Computed values

r2SCAN+SOC run on orthorhombic WMo₂Ge₆ in No. 71, (010)-oriented surface, 4.1 Å slab (remark: doubtful: it includes the strain energy of another functional's geometry) finished: surface energy = 1.5 J/m²
GGA-PBEsol run on tetragonal Au₂AgIn in No. 119, (100)-oriented surface, 6.1 Å slab finished: surface energy = 1.0 J/m²
HSE run on tetragonal MgCu₄P₂ in No. 136, (001)-oriented surface, 9.3 Å slab (remark: doubtful: it includes the strain energy of another functional's geometry) finished: surface energy = 0.9 J/m²
SevenNet-l3i5 (machine-learned potential) run on tetragonal Sc₄Ga₂O in No. 139, (100)-oriented surface, 6.3 Å slab finished: surface energy = 1.0 J/m²
GGA-PBEsol run on tetragonal Hf₃TaFe₄ in No. 123, (110)-oriented surface, 6.5 Å slab finished: surface energy = 2.5 J/m²
PET-MAD-S 1.6 (machine-learned potential) run on Tl4InBr5 in I4/m, (100) surface, 15.5 Å film finished: surface energy = 0.1 J/m²
SG4 run on orthorhombic Rb₂Au₂SeTe in No. 38, (010)-oriented surface, 3.5 Å slab (remark: doubtful: it includes the strain energy of another functional's geometry) finished: surface energy = 0.2 J/m²
GGA-PBEsol run on B2 VTc, (110)-oriented surface, 6.3 Å slab finished: surface energy = 3.3 J/m²
HSE run on orthorhombic ScPtGe in No. 62, (001)-oriented surface, 3.7 Å slab (remark: doubtful: it includes the strain energy of another functional's geometry) finished: surface energy = 1.7 J/m²
HSE run on celestine (SrSO4) in Pnma, (001) surface, 3.4 Å film finished: surface energy = 0.4 J/m²
N12 run on rhombohedral GaAlBi₂ in No. 160, (112̄0)-oriented surface, 9.0 Å slab (remark: doubtful: it includes the strain energy of another functional's geometry) finished: surface energy = 0.3 J/m²
DFT-LDA run on monoclinic LiRuO₃ in No. 11, (001)-oriented surface, 7.1 Å slab (remark: doubtful: it includes the strain energy of another functional's geometry) finished: surface energy = 1.1 J/m²
r²SCAN run on tetragonal Nb₂MoGa₂ in No. 127, (100)-oriented surface, 10.1 Å slab finished: surface energy = 2.6 J/m²
GGA-PBEsol run on monoclinic Sn₅SSe₄ in No. 12, (100)-oriented surface, 12.1 Å slab (remark: doubtful: the cell, or its vacuum, may be too small for this result) finished: surface energy = 0.3 J/m²
r²SCAN run on hexagonal TaRh₃ in No. 194, (0001)-oriented surface, 13.3 Å slab finished: surface energy = 2.6 J/m²
GGA-PBEsol run on Mg5ZnGa6 in Immm, (001) surface, 6.3 Å film finished: surface energy = 0.8 J/m²